DFT results

## B20 NiSi (space group P2_13), (210)-oriented surface, no spin
PBEsol results
surface energy: 1.2 J/m2